Calculations on Ga₄Al₄As₆BiSb in Pm with HSEsol yield a calculated band gap of 0.19 eV.

With vdW-DF2, we obtain for CuS₂O₇ in P1̄ (lattice fixed to that of CdS₂O₇) a magnetic moment of 0.10 μB per atom.